Computed values

compound  space group  case  theory  result
TaB  Cmcm  (111) surface  the study of adsorption in BEEF-vdW (on RPBE's structures)  spread of the adsorption energy of O over BEEF-vdW's ensemble 0.18 eV
Mo3B4  Immm  -  r²SCAN  formation energy -0.43 eV per atom
Sc2RhGa  P4/mmm  -  r²SCAN+rVV10  density 6.24 g/cm³; energy above competing phases 23 meV/atom; cohesive energy 5.18 eV/atom; states at Fermi level 0.52 per eV per atom
Co10GaB3  Fm-3m  N_i  r²SCAN  binding energy of one added N atom -0.95 eV; volume that one added N atom takes up 7.0 Å³; change of the cell's net moment with one N atom added 0.91 μB